hexagonal TmOs₃B₂ [P6/mmm] | GGA-PBE | E_f -0.33 eV/atom
rhombohedral BaCu₄As₂ [R3̄m] | r²SCAN | net magnetization 0.00 μB per atom
tetragonal Cs₄Ag₂O [I4/mmm] | GGA-PBE | mass density 3.71 g cm⁻³ | energy relative to competing phases 64 meV atom⁻¹ | cohesive energy of the solid 1.96 eV/atom
tetragonal Mg₂NiRh₄PtB₂ [P4/mbm], double counting: fixed, kelvin: 600 | PBEsol+DMFT at 600 K with a fixed double counting | spectral weight on magnetic ions normalised to the total at the poorer edge of the DMFT energy gap, assigned 0 if there is no gap or a broad band sets it 0.0 %
tetragonal PbVO₃ [P4mm] | r²SCAN | E_f -2.13 eV/atom
orthorhombic Eu₂NiRh [Amm2] | r²SCAN | mass density 8.21 g cm⁻³ | energy relative to competing phases 64 meV atom⁻¹ | cohesive energy of the solid 3.89 eV/atom | total DOS at the Fermi energy 1.74 per eV per atom
cubic Y₂CrTe₄ [Fd3̄m] | GGA-PBE | mass density 5.13 g cm⁻³ | energy relative to competing phases 158 meV atom⁻¹ | cohesive energy of the solid 4.09 eV/atom | total DOS at the Fermi energy 0.76 per eV per atom
Ti2TaCo6Ge3 [P-3m1], pair: Co Ti | PET-OMATPES, in a cluster expansion on structures that the potential relaxed and DFT didn't (remark: or higher) | critical temperature for disordering predicted by a machine-learned interatomic potential's cluster expansion 4000 K | onset temperature of the fully disordered phase (ML-potential cluster expansion) 4000 K